Simulation summary

GaSe-type Ga2SSe bilayer (upper layer S-Ga-Ga-Se, lower layer Se-Ga-Ga-S, from the bottom) sliding from AbbA BccB to AbbA CaaC stacking, sites lettered from the bottom, anions in capitals
functional: DFT-LDA
remark: not checked against measurements
energy of a shear domain wall (Frenkel-Kontorova model): 0.752 eV/nm
energy of a tensile domain wall (Frenkel-Kontorova model): 1.218 eV/nm
width of a tensile domain wall (Frenkel-Kontorova model): 6.52 nm

bilayer of BiTeBr (Br-Bi-Te from the bottom) on BiTeBr (Te-Bi-Br from the bottom) sliding from AbC AcB to AbC BaC stacking, sites lettered from the bottom, anions in capitals
functional: r2SCAN+rVV10
remark: not checked against measurements
energy of a shear domain wall (Frenkel-Kontorova model): 0.496 eV/nm
energy of a tensile domain wall (Frenkel-Kontorova model): 0.818 eV/nm
width of a tensile domain wall (Frenkel-Kontorova model): 5.09 nm